DFT results

| crystal | space group | method | remark | formation enthalpy [eV per atom] |
|---|---|---|---|---|
| Ti2Pd3 | Cmcm | r2SCAN | - | -0.63 |
| Mn$_8$CN | Fm$\bar{3}$m | r2SCAN | - | -0.07 |
| Fe$_4$Co$_2$PtNi$_9$ | Pmmm | LDA | doubtful: it includes the strain energy of another functional's geometry | -0.03 |
| Ga5AlN2As4 | Cm | PET-OMat-S (machine-learned potential) | - | -0.22 |